Simulation summary

Ti dopant on the Hf site at the 180° (100) domain wall in orthorhombic Pca2_1 HfO2 (unflipped tetragonal distortion, zero polar-layer shift across the wall, q = 0, defect at x = 0, y = 0, z = 0 of the nonpolar parent cell, areal density 1/(51 Å²) on the wall) was studied in PBEsol on r2SCAN+rVV10 geometries (remark: not checked against measurements; the fixed cell favours places midway through a step), where its binding energy to the wall (positive if they attract) equals 0.121 eV.
polar orthorhombic (Pca21) ZrO2 with uncompensated vacancies on 1.56% of the O sites ((111) film at -2% biaxial strain, Zr32O63 cell) was studied in GGA-PBEsol (remark: not checked against measurements), where its mean static permittivity (at fixed strain) equals 25.0, its static permittivity normal to the film (at fixed strain) equals 26.4, its mean optical permittivity equals 5.78, its static permittivity along the long axis a (at fixed strain) equals 21.7, its static permittivity along b (at fixed strain) equals 26.7 and its static permittivity along the polar axis c (at fixed strain) equals 26.7.
C diffusion in bulk hcp Ru was studied in r²SCAN (remark: this method missed its lab check), where its energy of the substitutional C above the most stable state of C there equals 1.90 eV and its energy of the interstitial C above the most stable state of C there equals 0.00 eV.
the gas-phase reaction SiCl3(NHMe) → SiHCl3 + HN=CH2 was studied in r2SCAN-D4//PBE0-D3(BJ) (remark: not checked against measurements), where its reaction enthalpy at 298 K equals 187.9 kJ/mol.
The reaction Mo(cht)(CO)3 → Mo(cht)(CO)2* + CO* (Mo(cht)(CO)3 = tricarbonyl(cycloheptatriene)molybdenum) at a full inhibitor layer of butylphosphonic acid (bound by BuPO3H2 → PC4H10O3* + ½ H2; 5.9 per nm²) on clean Mo(110) (1.54 nm² slab cell, gas phase at 10 Pa) was studied in transition-state theory on rev-vdW-DF2//r2SCAN+rVV10 (remark: not checked against measurements; a structure isn't fully relaxed; a surface atom is drawn up, over an unknown barrier; from a constrained structure, not a true saddle; with estimated vibrations), where its Arrhenius activation energy of the reaction from the adsorbed state (250 °C) equals 5.87 eV, its log10 of the rate constant of the reaction from the adsorbed state in s⁻¹ (250 °C) equals -46.8 and its log10 of the reaction probability per collision (250 °C) equals -61.7.
the gas-phase reaction WCl5 + Si(OH)2(OSiH3)2 → W(OSi(OH)(OSiH3)2)Cl4 + HCl (second reactant: a molecular model of a geminal silanol; surface modeled: silica) was studied in r2SCAN-D4//ωB97X-D3(BJ) (remark: not checked against measurements; strong spin-orbit coupling is left out), where its reaction enthalpy at 298 K equals -45.9 kJ/mol.
the gas-phase dissociation As(NMe2)3⁺ → As(NMe2)2 + NMe2⁺ was studied in ωB97M-V//ωB97X-D3(BJ) (remark: not checked against measurements; a ground state's spin is unsure; the ion is taken intact, though it has a lower isomer), where its dissociation energy at 0 K equals 3.99 eV.
the gas-phase dissociation AlMe(OtBu)⁺ → AlMe⁺ + OtBu was studied in ωB97M-V//ωB97X-D3(BJ) (remark: not checked against measurements), where its dissociation energy at 0 K equals 4.96 eV.